DFT results

compound & symmetry & theory & result \\
\hline
rhombohedral In$_2$Cd$_3$Se$_3$S$_3$ & R3 & r2SCAN+SOC & valence-band spin-splitting energy 0.00 meV; valence-band spin-splitting coefficient α 0.07 eV Å; SOC-induced conduction-band spin splitting 0.00 meV \\
ordered Ba$_{0.5}$Ca$_{0.5}$Al$_2$O$_4$ & #44 & r2SCAN+SOC & valence-band spin-splitting energy 0.00 meV; SOC-induced conduction-band spin splitting 0.00 meV \\
cubic RhCuK$_2$Br$_6$ & Fm-3m & r2SCAN+SOC & valence-band spin-splitting energy 0.00 meV; valence-band spin-splitting coefficient α 0.00 eV Å; SOC-induced conduction-band spin splitting 0.00 meV; conduction-band spin-splitting constant α 0.00 eV Å \\
Sr4As2Te & Fd-3m & r2SCAN+SOC & valence-band spin-splitting energy 0.00 meV; valence-band spin-splitting coefficient α 0.00 eV Å; SOC-induced conduction-band spin splitting 0.00 meV; conduction-band spin-splitting constant α 0.00 eV Å \\